Simulation summary

formula  case  method  remark  result
SiHF adsorbed on Rh(111)  -  r2SCAN+rVV10//rev-vdW-DF2  the same calculation in rev-vdW-DF2 missed its lab check; the slab's lower magnetic state isn't used  formation energy taking HF(g), SiH4(g) and H2(g) as reference states -2.96 eV
corundum (Al2O3)  P at the O position (PO), charge q = 0, spin moment 1 μB, n_def = 1×10²⁰ cm⁻³, orientationally averaged  r2SCAN + T-matrix and Boltzmann transport  this method missed its lab check; leaves out scattering by the defect's spin or reorientation  lattice thermal conductivity at 300 K with defect scattering from the mass difference only 38.4 W/(m·K); κL (300 K, defect IFC perturbation only) 29.9 W/(m·K)